First-principles data

According to r2SCAN+rVV10, SiH2/a-SiO2 with 4.1 surface OH groups per nm² (coverage 0.69 per nm², intact) (remark: one small patch, and a learned potential made the glass; the surface is metastable, as it has a lower form; at best metastable, as a reacted form is lower in r2SCAN+rVV10) has a shortest Si-O bond length between adsorbate and surface of 1.99 Å and a largest Δd(Si-H) on adsorption of -0.014 Å.